DFT results

Task: estimate the HSE06 on r²SCAN geometries result for a Ga atom (bonded to 4 O; 3.93 Å from the defect) at interstitial H (charge +1; as a hydroxyl; nearest metals Ga at 2.3 Å, Zn at 2.6 Å, Zn at 2.9 Å, Zn at 3.6 Å and Zn at 3.6 Å) in amorphous InGaZnO4 of low density (5.53 g/cm³) (remark: such values missed their lab check; a learned potential made the glass; includes a lasting rearrangement of the glass).
Answer: ⁷¹Ga C_Q 17.6 MHz